RPBE//r2SCAN+rVV10 predicts that the etch step (*Ge)(*Si)(*SiH)SiF + HF(g) → (*Ge)(*SiH)SiF2 + *SiH (HF breaking the Si-Si back bond; Ge in place of one of the site's Si neighbours) on Si(100)(2×1)-H, one H atop each dimer atom (1.18 nm² surface cell) (remark: not checked against measurements) has a reactant adsorption energy before reaction (negative means binding) of -0.06 eV and an energy of reaction, separated reactants to product of -0.38 eV.